{"compound": "Co", "space_group": "P6₃/mmc", "system": "cleavage along a (0001) plane doped with Be at Co sites, Be areal density 4.78 nm⁻², i.e. 1 per 4 in-plane primitive cells, uncharged cell, interlayer spacing 1.98 Å at the cut", "method": "r2SCAN on rescaled PBEsol geometries", "remark": "not checked against measurements", "energy per unit cross-sectional area to cleave into two relaxed surfaces [J/m²]": 4.31}